compound  space group  functional  result
MgZr$_3$Ni$_8$  Cm  LDA  electronic DOS in a window of about ±0.4 eV centered on the Fermi energy 0.803 states/eV per atom
ScAgF$_4$  P2$_1$/c  r²SCAN+D3(BJ)  electron effective mass 0.64 mₑ